Formula; Case; Functional; Remark; Result
α-cristobalite SiO2(101) surface with 4.9 Si-H groups per nm²; reaction Si-H* + aniline → Si-NHPh* + H2, 1.63 nm² cell; r²SCAN+rVV10; -; "Bader charge of the reacting Si atom at the transition state 3.29 e; Bader charge of the reacting N atom at the transition state -1.43 e"
amorphous Si3N4 surface with 4.3 F atoms and 4.3 NH groups per nm²; reaction HfCl4 → HfCl3* + Cl* (opening one of the surface's Si-N bonds), 1.16 nm² cell; r²SCAN+rVV10; "one patch of a glass that a learned potential made; the saddle covers only part of the step; the slab has a lower form"; "Bader charge of the reacting Si atom at the transition state 3.07 e; Bader charge of the reacting N atom at the transition state -1.79 e; Bader charge of the reacting Hf atom at the transition state 2.45 e; Bader charge of the reacting Cl atom at the transition state -0.73 e"